Computed values

Within DD-PBE0 on HSE06 geometries, B on Ga's site next to Sc on Ga's site in wurtzite GaN in P63mc (charge +1, spin 1/2, about Cs symmetry, nucleus: Ga with 4 N at 1.92 to 1.94 Å, 1.94 Å from the atom with the most spin, mean of 2 alike) is found to have a ⁶⁹Ga quadrupolar coupling constant C_Q of 12.7 MHz and an atomic spin population (Voronoi partitioning) of -0.004 electrons.